{"compound": "SbP₅O₁₅", "space_group": "P2₁/m", "method": "r²SCAN+rVV10", "calculated smallest direct band-gap energy Eg,dir [eV]": 1.66, "calculated band gap in the presence of spin-orbit coupling [eV]": 1.62}